Computed values

With r²SCAN+U, we obtain for La2CoScO6 in Fm-3m a formation energy from the elements of -3.19 eV atom⁻¹. With r²SCAN+U+rVV10, we obtain for CsRb2WCl8 in P-1 a formation energy from the elements of -1.59 eV atom⁻¹. With r2SCAN, we obtain for Ti8Ga4CN3 in P-3m1 a formation energy from the elements of -1.21 eV atom⁻¹. Calculations on C5H5NO5S in P212121 with r²SCAN+rVV10 yield a formation energy from the elements of -0.46 eV atom⁻¹.